{"formula": "diamond cubic Si", "case": "(Oᵢ + Al_Si) complex, total spin moment of 1 μB in the 0 charge state and 0 μB in the -1 charge state", "xc": "hybrid DFT (HSE06)", "remark": "one charge is never the lowest (negative U)", "trap level E_t − E_v (0/−) [eV]": 0.20, "trap depth E_c − E_t (0/−) [eV]": 0.94}